Computed values

clean (10-10) facet of AlN, ordered monolayer of the thiol C12H26S (R-SH → RS* + H*, R = dodecyl, H* on a surface anion), molecules packed at 4.32 per nm², 2 to a cell / optB88-vdW on rev-vdW-DF2 geometries (remark: this kind of calculation missed its lab check; such changes were mostly too negative) / work function shift relative to the uncoated surface, from the vacuum potential step in the absence of band bending -0.41 eV
amorphous HfO2 with 6.7 OH per nm², C atom (bonded to 3 H and C; the higher in binding energy of 2 such) of intact adsorbed iPrOH, coverage 0.84 per nm² / PBEsol ΔSCF on r2SCAN+rVV10 geometries (remark: its lab check passed, but had no case like this; one small patch, and a learned potential made the glass) / C 1s XPS binding energy referred to the vacuum level of the surface before adsorption and calibrated to a single measured peak 289.81 eV
gaseous GaC7H17O2 in the saturated vapor over solid Ga2(mmp)2(Me)4, molecular crystal, space group P21/c, Z = 2 in the primitive cell, hypothetical structure based on the In analogue / PBE0-D4//rev-vdW-DF2 (remark: the same calculation in rev-vdW-DF2 missed its lab check on differences between like compounds; melting and decomposition are ignored; this method overstates metal-organics' vapor pressures, on average over tenfold) / gas-phase mole fraction at the 1 Torr saturation temperature 8.4e-05
gas-phase electron-impact dissociative ionization C2H + e⁻ → H⁺ + C2 + 2e⁻, parent molecule: ethynyl radical / B2GP-PLYP-D3(BJ)//ωB97X-D3(BJ) (remark: not checked against measurements) / thermochemical threshold at 0 K 18.43 eV
B-Ta2O5 (space group C2/c), Er atom occupying a Ta lattice site (ErTa) / DD-RSH-CAM / minimum Er–O interatomic distance in charge state 0 2.08 angstrom / off-center displacement of Er (charge state 0) 0.34 angstrom / minimum Er–O interatomic distance in charge state -1 2.11 angstrom / off-center displacement of Er (charge state -1) 0.18 angstrom / minimum Er–O interatomic distance in charge state -2 2.09 angstrom / off-center displacement of Er (charge state -2) 0.10 angstrom
α-cristobalite SiO2(101) surface with 4.9 single silanol groups per nm², band of the Si-O stretch of OH bonded to Si (mixed with the motion of the slab's own bonds; the higher in wavenumber of 2 such; one mode per cell) at the reacting site before the step O-Hf(C5H5)(NMe2)2* → O-HfH(C5H5)(NMe2)* + MeN=CH2 (earlier: HfCp(NMe2)3 binds at O-H and loses NMe2 as HNMe2), cell covering 1.6 square nanometres / GGA-PBEsol (remark: not checked against measurements) / infrared band strength per cell for out-of-plane polarisation 22 km/mol
(2×1)-reconstructed Si0.5Ge0.5(100) surface with each dimer atom terminated by one hydrogen atom, etch step (*Ge)2(*SiH)GeH + O(g) → (*Ge)2(*SiH)Ge• + OH(g) (O• taking H), computational cell spanning 1.22 nm² in the surface plane / r2SCAN+rVV10 (remark: its k-points omit Γ, so the gap may be too wide; one random arrangement of the alloy) / highest occupied level of the slab relative to the vacuum level before reaction -5.06 eV / lowest unoccupied level of the slab relative to the vacuum level before reaction -3.37 eV
wurtzite-structure ZnO containing 16.7 at.% sodium and 16.7 at.% aluminum relative to total cations, zero stress, one Zn32Na8Al8O48 special quasirandom structure (SQS) / r2SCAN+rVV10 / mass density ρ 4.752 g/cm^3 / effective polar phonon frequency perpendicular to the c axis 386 cm⁻¹ / effective polar phonon frequency (∥ c) 375 cm⁻¹
bare Ru(0001), reaction Ru(acac)2(CO)2 → Ru(acac)2(CO)* + CO* (Ru(acac)2(CO)2 = bis(acetylacetonato)dicarbonylruthenium) at a full inhibitor layer of (dimethylamino)trimethylsilane (bound by SiMe3(NMe2) → SiC5H14N* + ½ H2; 1.9 per nm²), 1.57 nm² cell / r2SCAN+rVV10 (remark: not checked against measurements; a lower path may exist; the inhibitors move aside, over an unknown barrier; the top may be a constrained point on the way into the layer) / TS energy relative to separated reactants -0.14 eV / inhibitor-induced shift in transition-state energy (inhibited minus uninhibited surface, each at its best site) 3.67 eV
(2×1)-reconstructed Ge(100) carrying one Cl on every dimer atom, etch step H(g) → H (on its neighbour Ge), with the surface's Ge-Ge parted (the first reaction of H• near the Ge-Ge back bond of (*Ge)2GeCl2; once the site has reacted with 1 Cl2), simulation cell with a 1.28 nm² cross-section parallel to the surface / transition-state theory on rev-vdW-DF2//r2SCAN+rVV10 (remark: r2SCAN+rVV10 missed its lab check on barriers; a lower path may exist; another bond may react more easily; includes the strain of a crowded layer; semilocal DFT tends to lower or remove radicals' barriers; the saddle may be that of another motion) / common logarithm of the reaction frequency per free site in s⁻¹ at 250 °C, gas supplied at 1 Torr 5.7 / common logarithm of the reaction frequency per free site in s⁻¹ at 600 °C, gas supplied at 1 Torr 5.6
gas-phase DEA reaction CH3I + e⁻ → CH2I⁻ + H / r2SCAN-D4//ωB97X-D3(BJ) (remark: not checked against measurements) / thermochemical threshold at 0 K 3.13 eV
an O vacancy near the interface of amorphous HfO2 on amorphous InGaZnO4, 1.9 Å into the amorphous HfO2 from interface 1, total charge +2, reaction: H in the O vacancy + H on a nearby anion → the vacancy + H2 / r2SCAN meta-GGA (remark: one path at one site in one model; the reactants have a lower arrangement; only H's modes are counted; not checked against measurements) / zero-point vibrational energy (ZPVE) correction to the forward barrier height, with H -0.157 eV / ZPE(TS) − ZPE(initial state), D isotope -0.111 eV / ΔZPE of the reverse barrier with hydrogen -0.048 eV / ZPE correction to the reverse activation energy (D) -0.034 eV / zero-point energy of the products minus that of the reactants, with hydrogen -0.109 eV / zero-point energy contribution to ΔE of reaction, with deuterium -0.077 eV
diamond cubic Si (space group Fd-3m), Al-Cr pair (Al(Si)–Cr(i)), charge +1, spin 2, about Cs symmetry, nucleus: Si with 4 Si at 2.33 to 2.36 Å, 4.86 Å from the atom with the most spin, mean of 2 alike / PBEsol on HSE06 geometries / N↑ − N↓ in the atom's Voronoi cell 0.021 electrons
bond-breaking step that turns adsorbed SiF3 into adsorbed SiF2 plus fluorine adatom on Ni/Si-terminated NiSi(111) / RPBE//rev-vdW-DF2 (remark: not checked against measurements) / ΔE_rxn (species adsorbed separately) -0.23 eV
the reaction CCHCHC* → CHCHC* + C* on Ir(211) / harmonic transition-state theory on RPBE//rev-vdW-DF2 (remark: a much lower path may exist) / log10 of the forward rate coefficient in s⁻¹ at 200 °C 0.2 / log10 of the forward rate coefficient in s⁻¹ at 300 °C 2.4 / log10 of the forward rate coefficient in s⁻¹ at 400 °C 4.0 / log10 of the backward rate constant in site⁻¹ s⁻¹ at 300 °C and unit coverages -0.6
one Hf atom on a free-standing trigonal-prismatic (1H) WS2 monolayer with two adjacent S top-bottom pairs missing, relaxed adsorption geometry / r2SCAN+rVV10 (remark: this method missed its lab check) / atom–sheet distance, measured from the sheet's mid-plane 1.90 angstrom
gaseous CuCp(CO)⁻, doublet, anion of: carbonyl(cyclopentadienyl)copper / ωB97X-D3(BJ) (remark: the ion is at best metastable) / shortest Cu–C bond length (central atom to ligand) 1.890 angstrom / largest Cu–C separation between centre and ligand 2.852 angstrom / angle subtended at Cu by C and the cyclopentadienyl ring centre 149 °
HCO adsorbed on the Rh(111) surface / r2SCAN+rVV10//rev-vdW-DF2 (remark: the same calculation in rev-vdW-DF2 missed its lab check; some starts fell apart, so it may be short-lived; the slab's lower magnetic state isn't used) / ΔE_f (vs. CH4(g), H2O(g), H2(g)) 1.28 eV
B1 MgO, B atom occupying a Mg lattice site (BMg), charge state 0, 1 unpaired spin, B displaced from the lattice site, defect density 1e20 cm⁻³ / PBEsol (partly with r2SCAN force constants) + T-matrix and Boltzmann transport (remark: the same calculation in r2SCAN missed its lab check; leaves out scattering by the defect's spin or reorientation) / phonon thermal conductivity at 300 K with the defect's mass mismatch but unchanged force constants 51.7 W m-1 K-1 / LTC at 300 K with the defect modelled solely by changes in interatomic force constants 38.9 W m-1 K-1
InGaZnO4 (amorphous), O atom (bonded to 4 Zn; 2.86 Å from the defect) at an O vacancy holding one H (charge -1; as H on metal; the missing O was bonded to 1 In, 1 Ga and 1 Zn; nearest metals Ga at 1.4 Å, In at 1.7 Å, Zn at 2.2 Å, Zn at 3.3 Å and In at 3.5 Å) / r2SCAN meta-GGA (remark: such values missed their lab check; a learned potential made the glass; metals trap two of the electrons, and in HSE06 such forms are almost never as stable as charge +1) / ¹⁷O quadrupole coupling constant (C_Q) 2.40 MHz / quadrupolar asymmetry parameter η_Q 0.35
Si2N2O (space group Cmc21), C-vacancy pair (CN–VO), charge +1, atom: N with 3 Si at 1.65 to 1.77 Å, 2.7 Å from the defect / r2SCAN ΔSCF (remark: such values missed their lab check) / ΔE_B(N 1s) relative to the perfect crystal 1.56 eV / initial-state contribution to the N 1s core-level shift relative to the perfect crystal 1.71 eV / final-state relaxation contribution to the N 1s BE shift from the perfect-lattice value -0.15 eV
WS2 (2H, freestanding monolayer, 2% biaxial compression) with S in place of one W atom / dielectric-dependent range-separated hybrid r2SCAN (remark: a charge is only barely stable) / stable charge state at midgap Fermi level 0.00 e / q_max (stable charge states) 1 e / lowest stable charge state -2 e
alpha-Al2O3 (space group R-3c), Pd on Al's site, net spin 2 μB at charge -1 and 1 μB at charge -2 / DD-r2SCAN (remark: such values missed their lab check) / vertical emission energy for recombination of a conduction band electron with the defect in charge state -1 1.69 eV / vertical absorption energy for exciting an electron from the defect at charge -2 to the conduction band 4.88 eV / vertical photoluminescence energy for hole capture at charge -2 5.26 eV / E_abs for hole photoemission to the valence band from q = -1 (vertical) 8.46 eV
CH3C(CH2)N(a) → CH3C(CH)N(a) + H(a) on the Mo(110) facet / r2SCAN+rVV10//rev-vdW-DF2 (remark: not checked against measurements) / ΔE_rxn (species adsorbed separately) -0.47 eV